DFT results

palladium nickel germanide (PdNiGe2) [P4mm]
functional: MACE-MPA-0 (machine-learned potential)
VRH shear modulus G: 25.19 GPa
aggregate Young's modulus Y (VRH): 70.05 GPa
VRH Poisson's ratio: 0.390
v_L (polycrystal): 4.007 km s⁻¹
shear sound speed (polycrystalline): 1.699 km s⁻¹
Debye temperature Θ_D from the average sound velocity: 233.1 K

Hf2VCN2 [P-3m1]
functional: SevenNet-0 (machine-learned potential)
VRH shear modulus G: 65.36 GPa
aggregate Young's modulus Y (VRH): 182.2 GPa
stiffness matrix element C11: 366.8 GPa
stiffness matrix element C12: 226.7 GPa
stiffness matrix element C13: 246.2 GPa
stiffness matrix element C33: 412.1 GPa

Fe2PtNi5 intermetallic [Pmm2]
functional: PET-OMat-S (machine-learned potential)
VRH shear modulus G: 93.09 GPa
aggregate Young's modulus Y (VRH): 230.8 GPa
VRH Poisson's ratio: 0.240
v_L (polycrystal): 5.058 km s⁻¹
shear sound speed (polycrystalline): 2.960 km s⁻¹
Debye temperature Θ_D from the average sound velocity: 430.1 K

indium gallium arsenide (InGaAs2) [P3m1]
functional: PET-OMAD-S (machine-learned potential)
VRH shear modulus G: 29.33 GPa
aggregate Young's modulus Y (VRH): 75.37 GPa
stiffness matrix element C11: 98.34 GPa
stiffness matrix element C12: 43.13 GPa
stiffness matrix element C13: 30.48 GPa
stiffness matrix element C33: 120.6 GPa